r2SCAN+rVV10 run on monolayer of In₂SeTe₂ adopting the α-In₂Se₃ structure, layer sequence Te–In–Te–In–Se from top to bottom, the polar form is the one with its fourfold metal below, in the reversed form with its fourfold metal above, on the polar form's lattice (remark: not checked against measurements) finished: In-Se distance (In with 6 neighbors) = 2.74 Å, In-Te distance (In with 6 neighbors) = 3.05 Å, shortest In-Te distance (In with 4 neighbors) = 2.71 Å, longest In-Te distance (In with 4 neighbors) = 2.82 Å